DFT results

1. amorphous Ga-Zn-O with Ga:Zn = 1:2, Zn atom (bonded to 4 O; to 5 O without the defect; 2.64 Å from the defect) at interstitial H (charge -1; as a hydroxyl; nearest metals Zn at 2.5 Å, Ga at 2.5 Å, Zn at 2.6 Å, Zn at 2.7 Å and Zn at 3.0 Å): LAK on r2SCAN geometries (remark: such values missed their lab check; a learned potential made the glass; metals trap two of the electrons, and in HSE06 such forms are almost never as stable as charge +1; includes a lasting rearrangement of the glass) quadrupole coupling C_Q of ⁶⁷Zn 39.0 MHz
2. GaN(0001) with OH on three of every four top Ga atoms and H2O on the fourth, with adsorbed N2H4, coverage 0.95 per nm², reacted: N2H5 (with H from the surface, unbound): ωB97M-V//r2SCAN+rVV10 (remark: not checked against measurements; the slab has an unscreened polarization field; the surface is metastable, as it has a lower form; other products may be lower) reactive adsorption energy from the gas (negative if exothermic) -0.94 eV
3. the reaction TiF4* → TiF3* + F* on Si-terminated C54-TiSi2(111) precovered with 5.9 I per nm², 1.36 nm² cell: rev-vdW-DF2 (remark: this method missed its lab check on clean surfaces' barriers; the layer has a lower arrangement that the search missed; the surface itself rearranges; a lower path, on which other bonds change too, may exist; DFT didn't follow the whole path) activation barrier from the adsorbed reactant 1.83 eV, energy of the transition state relative to the gas-phase reactant 1.56 eV, energy of the transition state less that on the clean surface, both relative to the gas 1.61 eV
4. Al3Au surface alloy on Al(111), confined to the top layer: r2SCAN+rVV10 (remark: the added element's arrangement is assumed) work function 4.14 eV
5. initially clean Ir(100) after adsorption of 27.2 O atoms per nm², removal of one surface atom as IrO2(g), 1.18 nm^2 surface supercell: RPBE//r2SCAN+rVV10 (remark: not checked against measurements; a rebuilt layer, which a real surface needn't reach; an upper bound) removal energy (at the easiest site found, with any ligands taken from the surface) 2.96 eV
6. antiferrodistortive TiSrO3, technetium dopant on a titanium site, charge +2, spin 1/2, about C1 symmetry, nucleus: Ti with 6 O at 1.89 to 2.01 Å, 3.94 Å from the atom with the most spin: r2SCAN on HSE06 geometries (remark: hardly checked against measurements for such a metal; some of the distortion may be the host's own; in a test radical the isotropic part was over 25% off the all-electron value) isotropic ⁴⁷Ti hyperfine coupling a 0.94 MHz, axial ⁴⁷Ti hyperfine coupling b (A∥ = a + 2b) 0.15 MHz
7. ZrHfO4 [Pc], yttrium dopant on a hafnium site next to a fluorine dopant on an oxygen site, polar orthorhombic phase, Hf and Zr in alternate (001) planes, charge +1, spin 1/2, on the O site with 2 Hf and 1 Zr at a mean 2.11 Å, about C1 symmetry, nucleus: O with 2 Zr at 2.12 to 2.17 Å, 1 O at 2.35 Å and 1 Y at 2.35 Å, with the most spin: DFT-HSE06 (remark: a lower, rearranged state exists) isotropic ¹⁷O hyperfine coupling a -52.3 MHz, axial ¹⁷O hyperfine coupling b (A∥ = a + 2b) -97.9 MHz, quadrupole coupling eQVzz/h of ¹⁷O -10.7 MHz, field-gradient asymmetry η 0.11, net spin on the atom (in its Voronoi cell) 0.632 electrons, net s spin on the atom (in its PAW sphere) 0.011 electrons
8. amorphous SiO2 with 4.1 OH per nm², etch step (*O)2SiF2 + H(g) → (*O)SiHF2 + *O• (H• breaking the Si-O back bond, from the Si side; once the site has reacted with 1 HF), at a site with one Si that starts bonded to F at 1.57, F at 1.58, O at 1.60 and O at 1.61 Å, whose 1.61 Å bond breaks, 1.45 nm² cell: transition-state theory on RPBE//r2SCAN+rVV10 (remark: r2SCAN+rVV10 missed its lab check on barriers; a lower path may exist; one patch of a glass that a learned potential made; one site of one small amorphous model; semilocal DFT tends to lower or remove radicals' barriers; the saddle may be that of another motion; the surface is metastable, as it has a lower form; this method's largest rise lies between other states) log10 of the rate of crossing the barrier in s⁻¹ (from the gas at 1 Torr, per free site, 25 °C) -27.4, log10 of the rate of crossing the barrier in s⁻¹ (from the gas at 1 Torr, per free site, 250 °C) -13.5, log10 of the rate of crossing the barrier in s⁻¹ (from the gas at 1 Torr, per free site, 600 °C) -6.1
9. ZnGaInO4 [P2/m], magnesium dopant on a zinc site next to a lithium dopant on a zinc site, row-ordered Ga/Zn, charge state +1, S = 1, approximately Cs symmetry: DFT-HSE06 net spin on all the Ga atoms -0.03 electrons, net spin on all the In atoms -0.01 electrons, net spin on all the Li atoms -0.01 electrons, net spin on all the Mg atoms 0.00 electrons, net spin on all the O atoms 2.05 electrons, net spin on all the Zn atoms 0.00 electrons
10. am-Ga2O3, O atom (neighbours Ga at 1.81 Å (which has 4 O), Ga at 1.85 Å (5 O), Ga at 1.96 Å (3 O); 2.5 Å from the defect) at an O vacancy (charge 0; the missing O was bonded to 2 Ga; nearest metals Ga at 1.4 Å, Ga at 1.6 Å, Ga at 2.7 Å, Ga at 3.6 Å and Ga at 3.6 Å): r2SCAN with half a core hole (remark: such values missed their lab check; a learned potential made the glass) shift of the onset of the O K-edge absorption (relative to the same atom without the defect) -0.24 eV, shift of the centroid of the O K-edge absorption (relative to the same atom without the defect) -0.14 eV
11. atomic S on the N-terminated ε-TaN(10-11) surface, S areal density 1.2 nm⁻², minimum-energy site: rev-vdW-DF2 largest displacement of a host atom 0.11 Å, strain energy of the host lattice 0.19 eV
12. TiO2 [P4_2/mnm], cleavage on the (001) plane, tetragonal rutile structure, split between adjacent atomic planes spaced 1.48 Å apart, each face exposing both titanium and oxygen: DFT-r2SCAN traction (at a rigid opening of 0.15 Å) 24.4 GPa, traction (at a rigid opening of 0.3 Å) 36.3 GPa, traction (at a rigid opening of 0.45 Å) 40.2 GPa, traction (at a rigid opening of 0.49 Å) 40.4 GPa, traction (at a rigid opening of 0.6 Å) 39.4 GPa, traction (at a rigid opening of 0.8 Å) 34.9 GPa
13. amorphous oxide with a metal composition of In:Ga:Zn = 2:3:1, O atom (bonded to 2 In and 1 Ga at 1.86 to 2.14 Å) (the highest in coupling of 3 such), defect-free, melt-quenched sample 3: DFT-r2SCAN (remark: such values missed their lab check; a learned potential made the glass) quadrupole coupling C_Q of ¹⁷O 5.03 MHz, field-gradient asymmetry η 0.12
14. amorphous In-Zn oxide (In:Zn = 1:3), O atom (bonded to 3 In and 1 Zn; 3.60 Å from the defect) at an O vacancy holding one H (charge +1; as H on metal; the missing O was bonded to 3 In and 1 Zn; nearest metals In at 2.0 Å, In at 2.3 Å, Zn at 2.6 Å, In at 2.7 Å and In at 3.6 Å): DFT-r2SCAN (remark: such values missed their lab check; a learned potential made the glass) quadrupole coupling C_Q of ¹⁷O -1.86 MHz, field-gradient asymmetry η 0.34
15. magnesium and germanium co-doped AlN, rocksalt phase, at 4.17% and 4.17% of the cation sites, respectively, zero stress, one Al44Mg2Ge2N48 special quasirandom structure (SQS): r2SCAN+rVV10 effective coordination number of N 6.0, mean bond length of N 2.023 Å
16. Al2Y [Fd-3m], interstitial O next to a vacancy of Al: RPBE + defect scattering theory (remark: not checked against measurements) residual resistivity in the dilute limit 46.2 μΩ cm per at.%
17. α-PbO2-type TiO2 with 2 In for Ti and 1 W for Ti in 16 formula units, lowest arrangement found, stress-free, space group P1: r2SCAN+rVV10 (remark: not checked against measurements; the α-PbO2-type cell's phonons weren't tested) mean bond length of Ti 1.937 Å, effective coordination number of Ti 5.4, mean bond length of W 1.895 Å, effective coordination number of W 5.6, mean bond length of In 2.130 Å, effective coordination number of In 5.9
18. diffusion of the O vacancy in bulk monoclinic HfO2, charge state of the defect: 0: DFT-PBEsol (remark: the same calculation in r2SCAN missed its lab check; not relaxed in its magnetic state) migration barrier of the O vacancy 1.78 eV
19. reaction of adsorbed Ni(C2H5)Cl with adsorbed H to form adsorbed NiCl and adsorbed C2H6 on the Al-terminated (10-11) facet of Ni2Al3: r2SCAN+rVV10//rev-vdW-DF2 (remark: the same calculation in rev-vdW-DF2 missed its lab check; the saddle is only one stage's, and another may be higher; DFT didn't follow the whole path) activation barrier from the separately adsorbed reactants 0.99 eV
20. AlI3 on the Al-terminated (110) surface of D0₂₃ ZrAl3: RPBE//rev-vdW-DF2 (remark: the same calculation in rev-vdW-DF2 missed its lab check on binding energies; some starts fell apart, so it may be short-lived) harmonic free energy of adsorption at 10 Pa (200 °C) -0.17 eV, harmonic free energy of adsorption at 10 Pa (300 °C) 0.10 eV, harmonic free energy of adsorption at 10 Pa (400 °C) 0.36 eV
21. amorphous Ga-Zn-O with Ga:Zn = 1:1, O atom (bonded to 1 Ga and 2 Zn; 3.67 Å from the defect) at an O vacancy (charge +2; the missing O was bonded to 4 Zn; nearest metals Zn at 1.8 Å, Zn at 2.1 Å, Zn at 2.4 Å, Zn at 2.5 Å and Ga at 3.0 Å): DFT-r2SCAN (remark: not checked against measurements; a learned potential made the glass; without the cell's charged background, about 0.2 eV higher per unit of positive charge; with the core hole its sign may differ) initial-state O 1s binding-energy shift (relative to its element's mean in the defect-free film) -0.28 eV, initial-state O 1s binding-energy shift (relative to the same atom without the defect) -0.14 eV
22. O_i near the SiO2/4H-SiC interface on the polar c-plane faces, 0.6 Å into the amorphous SiO2 from interface 2, the C face, (000-1), of 4H-SiC against SiO2, bonded to 1 C + 2 Si at charge +2, bonded to 2 Si at charge -2: DFT-HSE06 (remark: one site in one model; a metastable level; this method missed its lab check) transition level above valence band of amorphous SiO2 (-1/-2) 5.03 eV, transition level below conduction band of amorphous SiO2 (-1/-2) 2.44 eV
23. amorphous oxide with a metal composition of In:Ga:Zn = 5:1:3, In atom (bonded to 6 O at 2.15 to 2.20 Å), defect-free, melt-quenched sample 5: HSE06 on r2SCAN geometries (remark: such values missed their lab check, which had only other elements; a learned potential made the glass) quadrupole coupling C_Q of ¹¹⁵In 105 MHz
24. clean β-Si3N4(0001), reaction SiCl3* → SiCl2* + Cl* (further dissociation; following Si2Cl6 → SiCl3* + SiCl3*; the grafted Si is bonded to one N of the surface; SiCl3 = trichlorosilyl), periodic surface cell, 1.50 nm²: HSE06-D3(BJ)//r2SCAN+rVV10 (remark: not checked against measurements; the starting surface has a lower form) reaction energy (to the product, at the best site found) -0.79 eV